## trigonal Ag2BaSe2 [P-3m1, no. 164], start: r²SCAN
derived from G0W0@r2SCAN results
calculated absolute offset of the G₀W₀ energy gap Eg from 2.3 eV: 0.59 eV

## rhombohedral Na2Li2CaP2 [R-3m, no. 166], start: r²SCAN
derived from G0W0@r2SCAN results
calculated absolute offset of the G₀W₀ energy gap Eg from 2.3 eV: 0.14 eV

## trigonal InGa3Se2S2 [P3m1, no. 156], start: r²SCAN
derived from G0W0@r2SCAN results
calculated absolute offset of the G₀W₀ energy gap Eg from 2.3 eV: 0.21 eV